Relaxed structures from a DFT study of interstitial H near the interface of Si2N2O on Si(001)

They can include metastable forms and reference structures, such as a clean host or a free molecule. Learned potentials proposed many of the starting structures, and made any amorphous part.

A periodic cell (H9N50O25Si161, charge -1), relaxed in r2SCAN:
245
Lattice="11.5491 0 0 0 11.5491 0 -0.0578 0.2343 28.0609" pbc="T T T"
O 7.355 7.472 0.104
N 11.324 0.224 0.165
N 3.498 3.324 0.357
Si 9.492 3.904 0.719
Si 6.537 11.478 0.68
Si 1.379 0.324 0.891
Si 5.097 3.69 0.922
Si 5.891 7.621 0.868
Si 1.362 7.757 0.91
Si 9.699 0.09 0.982
Si 10.477 7.799 0.992
Si 2.071 4.014 1.137
Si 1.898 9.8 2.036
Si 5.816 1.804 2.107
Si 9.622 5.861 2.079
Si 5.962 9.636 2.1
Si 9.526 2.053 2.247
Si 5.585 5.7 2.186
Si 9.757 9.667 2.25
Si 1.67 2.077 2.409
Si 1.92 5.97 2.365
Si 7.645 5.805 3.445
Si 3.897 9.75 3.376
Si 3.806 1.909 3.482
Si 7.627 1.982 3.59
Si 11.473 5.766 3.598
Si 7.787 9.61 3.569
Si 0.093 9.74 3.615
Si 11.36 2.033 3.74
Si 3.825 5.919 3.688
Si 3.833 3.872 4.865
Si 7.675 3.929 4.895
Si 7.685 7.695 4.91
Si 11.534 7.757 4.915
Si 3.865 7.888 4.911
Si 3.829 11.587 4.883
Si 7.7 11.574 4.91
Si 11.513 0.067 5.011
Si 11.476 3.937 5.047
Si 5.745 3.927 6.243
Si 1.927 0.064 6.295
Si 5.758 0.054 6.255
Si 1.929 3.885 6.268
Si 9.544 3.927 6.337
Si 9.606 7.741 6.296
Si 1.925 7.778 6.27
Si 5.769 7.794 6.291
Si 9.58 11.588 6.335
Si 5.764 2.004 7.609
Si 1.942 5.818 7.608
Si 5.738 5.833 7.625
Si 1.925 1.99 7.652
Si 9.584 1.988 7.667
Si 9.591 5.832 7.688
Si 1.9 9.69 7.655
Si 5.764 9.713 7.656
Si 9.579 9.667 7.684
Si -0.016 1.992 8.999
Si 3.851 2.016 8.995
Si 7.66 1.999 9.015
Si 0.015 5.795 8.981
Si 3.83 5.811 9.003
Si 7.648 5.827 9.017
Si -0.017 9.682 9.022
Si 3.835 9.704 9.014
Si 7.657 9.711 9.048
Si 0.009 7.713 10.325
Si 3.825 7.743 10.325
Si 3.84 0.114 10.362
Si 7.666 0.106 10.403
Si 0.001 3.895 10.396
Si 3.824 3.905 10.412
Si 7.667 3.902 10.409
Si 7.649 7.753 10.35
Si -0.013 11.634 10.367
Si 9.613 7.727 11.634
Si 1.922 0.141 11.721
Si 5.724 7.713 11.694
Si 1.925 7.766 11.694
Si 9.614 11.631 11.725
Si 5.733 0.115 11.767
Si 1.903 3.902 11.812
Si 5.741 3.873 11.79
Si 9.616 3.893 11.761
Si 9.679 9.639 12.962
Si 1.858 9.734 12.975
Si 5.698 9.659 12.976
Si 5.757 5.81 13.112
Si 1.918 5.88 13.115
Si 9.591 5.862 13.063
Si 1.898 1.99 13.236
Si 9.665 1.971 13.153
Si 5.731 1.999 13.254
Si 7.685 9.519 14.172
Si 3.765 9.688 14.316
Si -0.006 10.027 14.347
Si 11.499 6.061 14.411
Si 7.749 1.923 14.521
Si 3.858 5.801 14.5
Si 7.687 5.769 14.473
Si -0.022 2.085 14.643
Si 3.792 1.973 14.699
Si -0.009 8.111 15.635
Si 7.676 11.336 15.561
Si 7.612 7.748 15.73
Si 3.781 7.803 15.713
Si 0.013 4.223 15.824
Si 7.831 3.874 15.906
Si 3.822 11.422 15.896
Si 3.815 3.999 16.071
Si 11.454 0.31 16.27
Si 9.573 8.24 16.906
Si 5.871 10.693 16.884
Si 1.85 7.873 17.069
Si 5.657 8.178 17.055
Si 5.897 3.662 17.226
Si 9.344 11.132 17.177
Si 9.755 4.417 17.312
Si 1.808 4.644 17.314
Si 1.878 11.093 17.264
H 11.471 1.409 17.382
O 9.072 1.024 17.979
N 1.693 6.306 18.021
N 1.946 9.431 17.992
N 9.085 9.592 18.065
N 6.062 2.196 18.285
H 10.078 3.349 18.283
Si 9.777 6.586 18.447
O 5.322 7.275 18.435
O 1.561 3.517 18.5
N 2.023 0.636 18.616
N 6.295 4.695 18.624
Si 6.16 0.491 18.73
N 8.268 7.145 19.093
Si 1.749 2.184 19.394
Si 5.496 5.981 19.422
Si 8.805 1.471 19.491
Si 6.622 3.273 19.518
Si 8.303 8.839 19.478
N 11.028 7.052 19.637
N 4.876 11.192 19.613
Si 3.348 0.337 19.738
Si 1.119 6.553 19.671
Si 1.68 9.448 19.687
N 7.467 0.489 19.916
H 7.931 6.654 19.915
N 3.384 2.043 20.006
N 8.222 3.03 19.985
N 4.101 5.146 20.009
O 6.825 9.372 19.955
O 0.101 9.658 20.037
N 2.114 7.899 20.35
O 10.108 1.169 20.41
N 2.545 10.612 20.626
Si 4.112 3.418 20.676
Si 10.859 8.403 20.716
N 1.326 5.313 20.783
O 6.274 6.466 20.833
Si 5.517 9.998 20.757
N 0.806 2.476 20.918
O 5.707 3.147 20.871
N 9.239 8.785 20.945
Si 2.983 5.475 21.247
N 4.729 8.578 21.446
Si 7.476 0.332 21.614
Si 10.842 2.055 21.561
Si 8.427 3.264 21.696
O 10.043 3.483 21.782
Si 1.329 3.892 21.768
Si 3.076 8.121 21.816
N 3.044 3.882 21.885
N 6.019 11.112 22.017
Si 5.912 7.441 22.107
H 7.702 4.437 22.163
O -0.018 8.19 22.189
Si 2.421 10.762 22.292
N 8.707 10.973 22.344
N 8.031 1.768 22.506
N 3.043 6.575 22.531
Si 8.687 9.287 22.479
N 7.173 8.465 22.75
O 1.067 11.402 22.847
O 3.6 11.714 22.765
N 2.593 9.245 23.004
Si 5.126 0.304 23.239
N 10.75 1.412 23.194
Si 9.137 0.712 23.407
N 5.166 2.017 23.395
H 6.043 2.52 23.411
N 0.796 4.247 23.431
N 5.378 6.377 23.47
H 6.783 8.817 23.626
Si 11.099 8.069 23.745
Si 0.804 1.077 23.878
O 7.942 6.059 23.872
N 10.528 6.492 23.936
N 9.735 9.121 23.917
N 2.194 2.112 23.959
Si 3.77 5.963 23.993
Si 3.868 2.595 24.3
N 3.49 4.304 24.447
Si 11.311 5.091 24.417
Si 6.521 5.959 24.615
Si 1.882 3.666 24.661
Si 2.19 9.353 24.654
Si 9.207 5.939 24.825
N 5.407 11.339 24.837
N 0.873 8.21 24.855
N 8.521 11.561 24.907
N 9.865 4.346 25.015
H 1.774 10.688 24.964
H 5.211 10.396 25.145
O 6.546 4.457 25.227
Si 9.204 10.028 25.28
O 0.55 0.713 25.443
N 3.206 6.775 25.415
O 6.431 7.099 25.785
O 3.45 9.29 25.752
N 0.662 5.525 25.871
Si 1.507 6.974 25.877
N 4.12 2.066 25.972
Si 5.408 0.964 26.08
O 8.074 9.184 26.109
N 6.854 1.944 26.151
O 8.917 6.679 26.245
N 9.784 1.734 26.328
N 1.624 3.232 26.333
O 10.409 10.483 26.288
Si 8.25 0.972 26.369
Si 9.753 3.429 26.445
Si 10.97 0.473 26.541
Si 6.869 3.613 26.6
Si 7.698 7.698 26.606
Si 3.547 7.932 26.656
Si 2.934 2.426 27.143
Si 0.791 4.413 27.254
N 8.362 3.879 27.366
N 1.985 7.657 27.396
O 5.435 11.652 27.473
O 5.775 4.229 27.578
H 10.02 8.177 27.641
N 10.781 3.978 27.694
O 4.712 8.014 27.738
O 2.401 1.004 27.785
N 8.136 0.276 28.005

A periodic cell (H9N50O25Si161, charge -1), relaxed in r2SCAN:
245
Lattice="11.5491 0 0 0 11.5491 0 -0.0578 0.2343 28.0609" pbc="T T T"
O 7.343 7.491 0.111
N 11.32 0.233 0.164
N 3.492 3.334 0.359
Si 9.485 3.909 0.725
Si 6.529 11.488 0.67
Si 1.373 0.336 0.89
Si 5.091 3.7 0.924
Si 5.876 7.639 0.866
Si 1.359 7.771 0.912
Si 9.693 0.099 0.979
Si 10.473 7.808 0.996
Si 2.066 4.023 1.14
Si 1.893 9.812 2.04
Si 5.81 1.812 2.106
Si 9.618 5.87 2.082
Si 5.954 9.65 2.1
Si 5.577 5.714 2.184
Si 9.521 2.06 2.252
Si 9.752 9.678 2.25
Si 1.666 2.086 2.412
Si 1.918 5.981 2.366
Si 7.639 5.816 3.445
Si 3.892 9.761 3.381
Si 3.803 1.918 3.486
Si 7.621 1.989 3.592
Si 11.471 5.776 3.601
Si 7.782 9.621 3.568
Si 0.088 9.75 3.618
Si 11.357 2.042 3.745
Si 3.822 5.93 3.692
Si 3.827 0.047 4.888
Si 3.832 3.882 4.87
Si 7.671 3.939 4.896
Si 7.683 7.707 4.911
Si 11.534 7.767 4.92
Si 3.866 7.898 4.916
Si 7.697 11.582 4.913
Si 11.511 0.075 5.016
Si 11.476 3.948 5.052
Si 5.744 3.937 6.25
Si 1.926 0.071 6.3
Si 5.757 0.062 6.259
Si 1.93 3.895 6.275
Si 9.541 3.937 6.34
Si 1.926 7.786 6.276
Si 5.771 7.806 6.298
Si 9.604 7.75 6.299
Si 9.577 11.596 6.338
Si 5.764 2.011 7.612
Si 1.948 5.828 7.618
Si 5.743 5.845 7.633
Si 1.925 1.997 7.656
Si 9.582 1.997 7.67
Si 9.59 5.842 7.693
Si 1.903 9.698 7.663
Si 5.767 9.725 7.667
Si 9.578 9.676 7.689
Si -0.016 2.001 9.001
Si 3.851 2.022 8.998
Si 7.659 2.007 9.02
Si 0.017 5.802 8.985
Si 3.84 5.821 9.016
Si 7.653 5.836 9.031
Si -0.016 9.691 9.025
Si 3.838 9.714 9.027
Si 7.662 9.723 9.061
Si 0.012 7.721 10.328
Si 3.845 7.754 10.341
Si -0.013 0.094 10.369
Si 3.848 0.126 10.374
Si 7.668 0.12 10.415
Si 0.003 3.901 10.401
Si 3.838 3.908 10.416
Si 7.667 3.905 10.418
Si 7.651 7.764 10.365
Si 9.619 7.728 11.642
Si 9.621 0.106 11.737
Si 1.921 0.163 11.725
Si 5.737 7.732 11.73
Si 1.932 7.761 11.693
Si 5.739 0.127 11.786
Si 1.915 3.912 11.805
Si 5.747 3.867 11.807
Si 9.619 3.892 11.767
Si 1.917 9.738 12.956
Si 5.725 9.685 13.015
Si 9.628 9.653 12.955
Si 5.751 5.806 13.12
Si 1.922 5.88 13.12
Si 9.574 5.857 13.065
Si 1.923 2.015 13.24
Si 9.665 1.986 13.185
Si 5.763 1.996 13.286
Si 7.693 9.572 14.252
Si 3.785 9.711 14.343
Si 0.011 9.841 14.273
Si 11.489 6.012 14.399
Si 7.675 5.747 14.477
Si 3.852 5.813 14.514
Si 7.775 1.874 14.582
Si 3.808 1.979 14.708
Si 0.009 2.061 14.651
Si 7.571 7.725 15.715
Si 3.768 7.82 15.726
Si 11.486 8.02 15.681
Si 7.862 11.326 15.73
Si 0.006 4.193 15.839
Si 7.835 3.857 15.919
Si 3.841 11.442 15.928
Si 11.469 11.545 15.881
Si 3.809 4.006 16.078
Si 9.492 8.212 16.919
Si 5.92 10.708 16.873
Si 1.829 7.884 17.072
Si 5.644 8.202 17.063
Si 5.89 3.675 17.228
Si 1.834 11.127 17.224
Si 9.753 4.401 17.334
Si 1.799 4.652 17.317
Si 9.624 11.169 17.473
O 9.08 1.213 17.908
N 1.684 6.312 18.019
N 1.876 9.463 17.974
N 8.992 9.5 18.063
N 6.04 2.215 18.287
H 10.127 3.357 18.312
O 5.303 7.297 18.442
O 1.495 3.524 18.494
Si 9.755 6.56 18.452
H 10.671 11.171 18.534
N 1.94 0.68 18.581
N 6.268 4.713 18.622
Si 6.156 0.506 18.716
N 8.246 7.072 19.135
Si 1.715 2.213 19.41
Si 5.478 6.001 19.423
Si 8.8 1.548 19.451
Si 6.594 3.295 19.521
Si 8.272 8.779 19.489
N 11.014 7.048 19.627
N 4.854 11.221 19.6
Si 3.312 0.354 19.693
Si 1.107 6.564 19.667
Si 1.64 9.463 19.679
N 7.488 0.513 19.875
N 3.351 2.058 19.982
N 8.192 3.082 19.997
N 4.079 5.157 19.999
H 7.958 6.572 19.969
O 6.807 9.372 19.958
O 0.078 9.641 20.085
N 2.108 7.914 20.329
O 10.077 1.236 20.41
N 2.509 10.643 20.594
Si 4.085 3.43 20.664
Si 10.828 8.378 20.727
Si 5.502 10.018 20.743
N 1.314 5.331 20.787
O 6.233 6.482 20.847
N 0.783 2.506 20.931
O 5.675 3.154 20.869
N 9.207 8.742 20.964
Si 2.973 5.489 21.246
N 4.708 8.607 21.449
Si 7.491 0.342 21.576
Si 10.813 2.095 21.572
Si 8.4 3.285 21.708
O 10.015 3.522 21.805
Si 1.314 3.917 21.778
Si 3.057 8.138 21.804
N 3.029 3.894 21.882
N 6.023 11.141 21.986
Si 5.887 7.467 22.116
H 7.66 4.437 22.201
O -0.034 8.154 22.192
Si 2.406 10.786 22.266
N 8.711 10.977 22.327
N 8.023 1.772 22.494
N 3.035 6.593 22.527
Si 8.668 9.291 22.482
O 3.601 11.721 22.735
N 7.145 8.49 22.766
O 1.06 11.432 22.834
N 2.557 9.266 22.98
Si 5.126 0.323 23.213
N 10.735 1.432 23.197
Si 9.125 0.717 23.397
N 5.158 2.034 23.387
H 6.03 2.544 23.382
N 0.787 4.267 23.442
N 5.362 6.398 23.48
H 6.745 8.864 23.627
Si 11.084 8.069 23.748
Si 0.792 1.095 23.872
O 7.929 6.078 23.882
N 9.725 9.128 23.917
N 2.187 2.126 23.957
Si 3.757 5.979 23.994
N 10.511 6.498 23.957
Si 3.861 2.609 24.295
N 3.482 4.317 24.444
Si 11.298 5.102 24.434
Si 6.507 5.978 24.622
Si 2.172 9.366 24.635
Si 1.877 3.677 24.662
Si 9.19 5.944 24.839
N 5.397 11.354 24.815
N 0.863 8.218 24.851
N 8.513 11.567 24.901
N 9.852 4.352 25.027
H 1.755 10.699 24.954
H 5.192 10.411 25.12
O 6.538 4.474 25.232
Si 9.198 10.036 25.278
O 0.543 0.726 25.438
N 3.192 6.782 25.42
O 3.44 9.3 25.727
O 6.416 7.114 25.796
N 0.645 5.543 25.889
Si 1.494 6.989 25.882
N 4.113 2.077 25.967
Si 5.402 0.973 26.065
N 6.849 1.954 26.144
O 8.071 9.193 26.113
N 9.777 1.739 26.329
N 1.619 3.247 26.335
O 8.899 6.681 26.261
O 10.403 10.492 26.286
Si 8.242 0.978 26.362
Si 10.965 0.481 26.537
Si 9.745 3.432 26.453
Si 6.862 3.622 26.6
Si 7.687 7.71 26.612
Si 3.536 7.953 26.648
Si 2.929 2.438 27.14
Si 0.782 4.423 27.26
N 8.354 3.88 27.375
N 1.977 7.684 27.396
O 5.432 11.659 27.459
O 5.768 4.235 27.58
H 10.015 8.185 27.645
N 10.775 3.977 27.702
O 4.699 8.042 27.734
O 2.395 1.016 27.784
N 8.129 0.285 28.002

A periodic cell (H9N50O25Si161, charge -1), relaxed in r2SCAN:
245
Lattice="11.5491 0 0 0 11.5491 0 -0.0578 0.2343 28.0609" pbc="T T T"
O 7.351 7.478 0.117
N 11.321 0.23 0.178
N 3.497 3.343 0.375
Si 9.489 3.908 0.733
Si 6.53 11.488 0.682
Si 1.375 0.345 0.897
Si 5.097 3.706 0.932
Si 5.885 7.638 0.869
Si 1.373 7.784 0.916
Si 9.696 0.099 0.991
Si 10.484 7.809 0.999
Si 2.072 4.032 1.155
Si 1.9 9.82 2.049
Si 5.813 1.814 2.113
Si 9.627 5.871 2.086
Si 5.96 9.647 2.107
Si 5.584 5.716 2.193
Si 9.524 2.06 2.262
Si 9.759 9.675 2.258
Si 1.672 2.092 2.42
Si 1.929 5.992 2.373
Si 3.9 9.758 3.388
Si 3.808 1.916 3.491
Si 7.647 5.816 3.45
Si 7.623 1.986 3.599
Si 11.479 5.778 3.603
Si 7.787 9.616 3.575
Si 0.095 9.749 3.623
Si 11.361 2.04 3.749
Si 3.83 5.93 3.701
Si 3.834 0.045 4.894
Si 3.838 3.879 4.874
Si 7.675 3.937 4.899
Si 7.687 7.702 4.919
Si -0.008 7.766 4.922
Si 3.873 7.897 4.925
Si 7.702 11.578 4.917
Si 11.518 0.074 5.019
Si 11.484 3.946 5.05
Si 1.932 0.068 6.303
Si 5.763 0.056 6.265
Si 1.935 3.89 6.276
Si 5.749 3.934 6.254
Si 9.55 3.932 6.335
Si 9.611 7.746 6.301
Si 1.931 7.782 6.28
Si 5.776 7.799 6.308
Si 9.585 11.592 6.338
Si 5.771 2.006 7.615
Si 1.949 5.821 7.617
Si 5.744 5.836 7.643
Si 1.931 1.993 7.658
Si 9.592 1.992 7.666
Si 9.599 5.832 7.688
Si 1.907 9.694 7.664
Si 5.772 9.719 7.674
Si 9.587 9.672 7.686
Si -0.011 1.994 9.001
Si 3.857 2.017 8.999
Si 7.671 2 9.015
Si 0.02 5.791 8.985
Si 3.832 5.81 9.02
Si 7.666 5.821 9.024
Si -0.011 9.684 9.026
Si 3.838 9.707 9.028
Si 7.674 9.714 9.059
Si 0.015 7.711 10.324
Si 3.837 7.745 10.34
Si -0.008 0.087 10.369
Si 3.848 0.12 10.373
Si 7.679 0.114 10.409
Si 0.007 3.89 10.404
Si 3.83 3.897 10.424
Si 7.68 3.892 10.415
Si 7.672 7.749 10.351
Si 9.631 7.713 11.646
Si 9.627 0.1 11.738
Si 1.923 0.154 11.728
Si 1.923 7.745 11.699
Si 5.752 7.708 11.691
Si 5.747 0.12 11.771
Si 1.906 3.887 11.822
Si 5.754 3.87 11.791
Si 9.626 3.881 11.773
Si 9.642 9.644 12.95
Si 1.913 9.728 12.955
Si 5.735 9.656 12.962
Si 5.776 5.808 13.104
Si 9.598 5.843 13.074
Si 1.932 5.859 13.124
Si 9.677 1.973 13.196
Si 1.9 1.984 13.27
Si 5.74 2 13.257
Si 7.689 9.54 14.214
Si 3.814 9.659 14.291
Si 0.007 9.82 14.289
Si 11.51 5.958 14.419
Si 7.749 1.934 14.541
Si 3.882 5.789 14.489
Si 7.694 5.769 14.476
Si -0.014 2.026 14.718
Si 3.808 1.969 14.702
Si 7.683 11.363 15.61
Si 7.609 7.743 15.739
Si 3.793 7.787 15.702
Si -0.012 7.984 15.667
Si 3.84 11.391 15.845
Si 7.833 3.887 15.919
Si 0.035 4.165 15.905
Si 11.465 11.479 15.965
Si 3.831 4.002 16.061
Si 9.566 8.223 16.915
Si 5.861 10.68 16.9
Si 1.868 7.847 17.074
Si 5.655 8.166 17.063
Si 5.899 3.66 17.228
Si 1.907 11.034 17.192
Si 9.384 11.13 17.197
Si 9.742 4.418 17.341
Si 1.865 4.665 17.358
O 9.27 1.004 18.044
N 1.71 6.325 18.03
N 1.932 9.4 17.96
N 9.105 9.589 18.06
N 6.074 2.179 18.254
H 10.037 3.36 18.326
N 2.135 0.606 18.439
O 5.317 7.261 18.429
Si 9.773 6.585 18.472
O 1.745 3.631 18.583
N 6.276 4.682 18.631
Si 6.15 0.485 18.739
H 0.131 1.892 18.738
N 8.26 7.157 19.094
Si 1.49 2.142 19.287
Si 5.466 5.966 19.43
Si 8.832 1.475 19.527
Si 6.582 3.248 19.522
Si 8.297 8.85 19.487
N 11.025 7.051 19.642
N 4.863 11.212 19.618
Si 3.314 0.367 19.671
Si 1.126 6.563 19.692
Si 1.666 9.465 19.666
N 7.485 0.477 19.897
H 7.892 6.667 19.904
O 6.813 9.382 19.941
N 3.216 2.024 20.014
N 8.182 3.023 20.006
N 4.07 5.148 19.997
O 0.08 9.657 20.002
N 2.105 7.926 20.344
O 10.056 1.208 20.544
Si 4.003 3.37 20.632
N 2.496 10.657 20.585
Si 10.852 8.412 20.715
O 5.607 3.076 20.818
N 1.322 5.354 20.829
O 6.253 6.471 20.831
Si 5.503 10.017 20.753
N 9.232 8.8 20.947
N 0.756 2.53 21.042
Si 2.991 5.482 21.264
N 4.721 8.595 21.442
Si 7.472 0.333 21.614
Si 10.801 2.139 21.656
Si 8.35 3.266 21.724
Si 1.325 3.918 21.808
Si 3.065 8.143 21.81
O 9.945 3.54 21.876
N 3.044 3.9 21.907
N 6.013 11.12 22.013
Si 5.899 7.452 22.106
H 7.55 4.405 22.157
O -0.033 8.209 22.19
Si 2.39 10.806 22.256
N 8.697 10.98 22.362
N 7.982 1.764 22.531
N 3.053 6.602 22.536
Si 8.68 9.297 22.487
N 7.166 8.472 22.746
O 3.589 11.727 22.747
O 1.045 11.441 22.848
N 2.564 9.283 22.971
Si 5.111 0.316 23.23
N 10.711 1.449 23.269
Si 9.11 0.724 23.431
N 5.163 2.025 23.406
H 6.041 2.526 23.396
N 0.815 4.306 23.485
N 5.376 6.392 23.478
H 6.766 8.836 23.613
Si 11.096 8.085 23.752
Si 0.788 1.104 23.894
O 7.943 6.064 23.879
N 9.726 9.131 23.927
N 2.191 2.129 23.986
Si 3.767 5.98 24
N 10.526 6.513 23.962
Si 3.869 2.612 24.303
N 3.502 4.32 24.464
Si 11.319 5.126 24.469
Si 6.52 5.969 24.62
Si 2.193 9.381 24.628
Si 1.894 3.681 24.676
Si 9.203 5.949 24.839
N 0.88 8.236 24.85
N 5.387 11.353 24.833
N 8.5 11.564 24.93
N 9.871 4.365 25.047
H 1.787 10.714 24.96
H 5.188 10.41 25.142
O 6.55 4.469 25.24
Si 9.196 10.036 25.292
N 3.197 6.782 25.431
O 0.56 0.725 25.467
O 3.467 9.3 25.715
O 6.424 7.109 25.793
N 0.623 5.589 25.943
Si 1.501 7.012 25.895
N 4.119 2.086 25.984
Si 5.401 0.976 26.078
O 8.072 9.19 26.129
N 6.85 1.954 26.167
N 9.778 1.739 26.347
O 8.905 6.684 26.262
O 10.404 10.492 26.296
Si 8.243 0.979 26.383
N 1.627 3.277 26.352
Si 10.968 0.481 26.549
Si 9.755 3.434 26.464
Si 6.868 3.623 26.611
Si 7.691 7.704 26.616
Si 3.553 7.96 26.646
Si 2.933 2.453 27.15
Si 0.782 4.444 27.28
N 8.361 3.883 27.385
N 1.994 7.716 27.402
O 5.433 11.658 27.473
O 5.777 4.245 27.592
H 10.024 8.184 27.649
N 10.783 3.968 27.723
O 4.715 8.046 27.735
O 2.394 1.032 27.794
N 8.131 0.284 28.022

A periodic cell (H9N50O25Si161, net moment 1 μB), relaxed in r2SCAN:
245
Lattice="11.5491 0 0 0 11.5491 0 -0.0578 0.2343 28.0609" pbc="T T T"
O 7.349 7.478 0.12
N 11.341 0.22 0.164
N 3.515 3.353 0.369
Si 9.503 3.892 0.736
Si 6.535 11.486 0.664
Si 5.87 7.668 0.84
Si 1.391 0.35 0.892
Si 5.116 3.714 0.927
Si 1.399 7.808 0.884
Si 9.713 0.093 0.985
Si 10.502 7.81 0.975
Si 2.091 4.032 1.164
Si 1.907 9.829 2.047
Si 5.817 1.816 2.103
Si 9.633 5.875 2.067
Si 5.96 9.658 2.101
Si 5.574 5.739 2.166
Si 9.768 9.669 2.246
Si 9.532 2.052 2.264
Si 1.677 2.094 2.422
Si 1.932 6.009 2.352
Si 7.644 5.83 3.426
Si 3.902 9.766 3.384
Si 3.813 1.919 3.486
Si 7.626 1.986 3.594
Si 11.481 5.79 3.59
Si 7.793 9.62 3.563
Si 0.097 9.755 3.618
Si 3.828 5.939 3.686
Si 11.364 2.048 3.754
Si 3.83 0.05 4.888
Si 3.832 3.888 4.861
Si 7.67 3.949 4.884
Si 7.686 7.707 4.909
Si 11.537 7.773 4.92
Si 3.87 7.902 4.915
Si 7.7 11.579 4.912
Si 11.512 0.079 5.019
Si 11.478 3.963 5.05
Si 5.742 3.942 6.239
Si 1.928 0.073 6.298
Si 5.757 0.058 6.255
Si 1.931 3.902 6.271
Si 9.537 3.951 6.339
Si 1.929 7.79 6.274
Si 5.771 7.806 6.297
Si 9.605 7.755 6.301
Si 9.577 11.598 6.341
Si 1.923 2 7.649
Si 5.756 2.011 7.597
Si 1.944 5.833 7.615
Si 5.73 5.843 7.63
Si 9.575 2.002 7.667
Si 9.583 5.853 7.706
Si 1.902 9.701 7.659
Si 5.759 9.724 7.665
Si 9.574 9.678 7.694
Si -0.018 2.001 8.993
Si 3.849 2.022 8.99
Si 7.641 2.005 9.008
Si 0.02 5.806 8.991
Si 3.828 5.823 9.02
Si 7.629 5.843 9.033
Si -0.016 9.691 9.023
Si 3.829 9.715 9.027
Si 7.648 9.72 9.06
Si 0.015 7.728 10.335
Si 3.826 7.758 10.347
Si -0.013 0.094 10.364
Si 3.838 0.129 10.37
Si 7.64 0.118 10.409
Si 0.007 3.895 10.399
Si 3.822 3.902 10.413
Si 7.647 3.9 10.401
Si 7.604 7.771 10.376
Si 9.595 7.702 11.605
Si 9.604 0.097 11.705
Si 1.919 0.161 11.731
Si 9.603 3.875 11.73
Si 1.931 7.764 11.721
Si 5.714 0.13 11.797
Si 1.911 3.886 11.821
Si 5.731 3.891 11.796
Si 5.689 7.766 11.769
Si 9.579 9.629 12.893
Si 9.555 5.829 13.022
Si 1.928 9.754 12.987
Si 9.657 1.972 13.149
Si 5.727 5.821 13.129
Si 1.927 5.858 13.121
Si 5.629 9.723 13.088
Si 1.926 1.984 13.28
Si 5.724 2.021 13.263
Si 7.661 9.545 14.212
Si 11.505 9.759 14.194
Si 11.467 5.923 14.347
Si 7.749 1.941 14.514
Si 3.841 5.813 14.541
Si 7.675 5.771 14.452
Si 3.704 9.801 14.521
Si -0.03 2.026 14.652
Si 3.824 2.006 14.76
Si 11.488 7.929 15.581
Si 7.734 11.379 15.588
Si 7.604 7.735 15.723
Si -0.009 4.145 15.845
Si 3.748 7.816 15.759
Si 11.394 11.445 15.793
Si 7.828 3.888 15.883
Si 3.803 4.009 16.127
Si 3.977 11.58 16.163
Si 9.568 8.201 16.892
Si 5.996 10.646 16.916
Si 1.766 7.773 17.029
Si 5.663 8.146 17.058
Si 5.921 3.638 17.213
Si 9.41 11.119 17.173
Si 9.726 4.401 17.313
Si 1.764 4.621 17.349
Si 1.382 10.943 17.442
N 2.949 11.674 17.61
N 1.612 9.266 17.943
N 1.635 6.27 18.007
N 9.141 9.576 18.044
O 9.381 0.985 18.054
N 6.15 2.14 18.219
H 10.028 3.332 18.289
Si 9.778 6.562 18.448
O 5.346 7.231 18.421
O 1.386 3.629 18.601
N 6.32 4.648 18.623
H 0.61 11.507 18.589
Si 6.269 0.451 18.733
N 8.268 7.139 19.073
Si 3.411 0.289 19.322
Si 5.499 5.933 19.403
Si 8.904 1.471 19.523
Si 6.62 3.208 19.496
Si 8.323 8.831 19.474
Si 1.451 2.311 19.561
N 11.019 7.016 19.639
Si 1.585 9.41 19.645
N 4.962 11.239 19.626
Si 1.123 6.55 19.674
N 3.171 1.98 19.756
N 7.584 0.449 19.898
N 4.078 5.098 19.913
H 7.913 6.656 19.893
O 6.844 9.368 19.925
N 8.208 3.002 20.02
O 0.061 9.62 20.161
N 2.139 7.905 20.29
N 2.434 10.761 20.317
O 10.151 1.256 20.527
Si 3.996 3.32 20.51
O 5.574 2.975 20.735
N 1.357 5.374 20.837
O 6.239 6.438 20.825
Si 10.826 8.329 20.754
Si 5.559 10.021 20.75
N 9.215 8.738 20.959
N 0.721 2.632 21.12
Si 3.046 5.455 21.215
N 4.751 8.6 21.416
Si 7.539 0.306 21.612
Si 10.773 2.167 21.726
Si 8.335 3.251 21.741
Si 3.096 8.129 21.745
N 3.057 3.84 21.815
O 9.922 3.563 21.929
Si 1.338 4.007 21.878
Si 2.401 10.88 22.042
N 6.085 11.099 22.014
Si 5.916 7.44 22.098
H 7.479 4.357 22.153
O -0.037 8.063 22.195
N 8.771 10.96 22.352
O 3.644 0.203 22.515
N 8.025 1.736 22.535
N 3.117 6.587 22.485
Si 8.696 9.275 22.495
O 1.096 11.539 22.701
N 7.18 8.456 22.754
N 2.522 9.344 22.79
Si 5.117 0.324 23.164
N 10.734 1.443 23.301
N 5.185 2.029 23.369
H 6.077 2.502 23.424
Si 9.137 0.693 23.453
N 0.856 4.347 23.528
N 5.407 6.385 23.471
H 6.785 8.787 23.636
Si 11.106 8.046 23.758
Si 0.834 1.084 23.879
O 7.967 6.028 23.883
N 9.754 9.11 23.922
N 2.225 2.123 23.972
Si 3.8 5.978 23.985
N 10.531 6.495 24.022
Si 3.91 2.611 24.292
N 3.531 4.312 24.412
Si 11.345 5.134 24.538
Si 2.212 9.391 24.479
Si 6.54 5.947 24.62
Si 1.937 3.668 24.685
N 0.942 8.221 24.776
H 1.812 10.722 24.819
N 5.321 11.363 24.778
Si 9.208 5.904 24.869
N 8.505 11.523 24.928
N 9.908 4.332 25.068
H 5.148 10.413 25.077
O 6.564 4.444 25.232
Si 9.219 10.003 25.293
O 0.597 0.683 25.445
N 3.225 6.762 25.42
O 3.5 9.282 25.547
O 6.435 7.087 25.788
Si 1.536 7.03 25.887
Si 5.409 0.963 26.05
N 4.145 2.1 25.975
N 0.632 5.624 25.999
N 6.869 1.929 26.136
O 8.1 9.15 26.119
N 9.803 1.7 26.32
N 1.65 3.291 26.346
O 8.893 6.626 26.293
O 10.436 10.464 26.28
Si 8.259 0.953 26.379
Si 11 0.452 26.536
Si 9.783 3.391 26.476
Si 6.888 3.595 26.604
Si 7.698 7.675 26.625
Si 3.584 8.006 26.577
Si 2.959 2.463 27.15
Si 0.799 4.444 27.301
N 8.382 3.835 27.383
N 2.033 7.791 27.359
O 5.457 11.633 27.435
O 5.803 4.225 27.584
H 10.029 8.186 27.628
N 10.807 3.929 27.733
O 4.747 8.135 27.664
O 2.412 1.043 27.787
N 8.144 0.276 28.016
